DFT results

| Formula | Space group | experimental value | Theory | Calculated band gap [eV] |
|---|---|---|---|---|
| Kr | Im-3m | Kr (solid): band gap 11.6 eV (direct) | HSE06+D3 | 8.64 |
| Sc3AsS3 | Cm | - | v2-sregTM | 1.73 |